DFT results

amorphous Ga2O3 (a-Ga2O3), Ga atom (bonded to 5 O; to 4 O without the defect; 1.83 Å from the defect) at an O vacancy (charge +2; the missing O was bonded to 3 Ga; nearest metals Ga at 1.8 Å, Ga at 2.2 Å, Ga at 2.4 Å, Ga at 2.4 Å and Ga at 3.2 Å) | DFT (r2SCAN) (remark: not checked against measurements; a learned potential made the glass; includes a lasting rearrangement of the glass; without the cell's charged background, about 0.2 eV higher per unit of positive charge; with the core hole its sign may differ) | ΔEB(Ga 1s, initial state) with respect to the pristine-film Ga average: 0.11 eV | initial-state gallium 1s core-electron binding energy minus that of the same atom without the defect: 0.20 eV
melt-quenched amorphous InGaZnO4 (quench rate 3 K/ps), Ga atom (bonded to 4 O; 3.76 Å from the defect) at an O vacancy (charge 0; the missing O was bonded to 3 In; nearest metals In at 1.9 Å, In at 2.0 Å, In at 2.1 Å, Zn at 2.9 Å and Ga at 3.4 Å) | DFT (r2SCAN) (remark: not checked against measurements; a learned potential made the glass; with the core hole its sign may differ) | ΔEB(Ga 1s, initial state) with respect to the pristine-film Ga average: -0.04 eV | initial-state gallium 1s core-electron binding energy minus that of the same atom without the defect: 0.14 eV
amorphous In-Ga-Zn oxide (In:Ga:Zn = 1:2:1), Ga atom (bonded to 4 O; 3.53 Å from the defect) at an O vacancy (charge +2; the missing O was bonded to 2 Ga and 1 Zn; nearest metals Zn at 2.2 Å, Ga at 2.3 Å, Ga at 2.6 Å, Zn at 3.3 Å and Zn at 3.5 Å) | DFT (r2SCAN) (remark: not checked against measurements; a learned potential made the glass; without the cell's charged background, about 0.2 eV higher per unit of positive charge; with the core hole its sign may differ) | ΔEB(Ga 1s, initial state) with respect to the pristine-film Ga average: -0.22 eV | initial-state gallium 1s core-electron binding energy minus that of the same atom without the defect: 0.08 eV
amorphous In-Ga mixed oxide with a molar In-to-Ga ratio of 1:2, Ga atom (bonded to 5 O; to 4 O without the defect; 3.76 Å from the defect) at an O vacancy (charge 0; the missing O was bonded to 1 In and 3 Ga; nearest metals In at 1.8 Å, Ga at 1.9 Å, Ga at 2.3 Å, Ga at 2.3 Å and Ga at 3.2 Å) | DFT (r2SCAN) (remark: not checked against measurements; a learned potential made the glass; with the core hole its sign may differ) | ΔEB(Ga 1s, initial state) with respect to the pristine-film Ga average: 0.37 eV | initial-state gallium 1s core-electron binding energy minus that of the same atom without the defect: 0.13 eV